Ba4SrCaO6 (C2/m) / DFT (PBEsol) (remark: doubtful: the cell and its end members may not have kept one structure) / energy relative to the composition-weighted average of Ba2SrO3 and Ba2CaO3 in their Immm forms: 2.554 meV atom⁻¹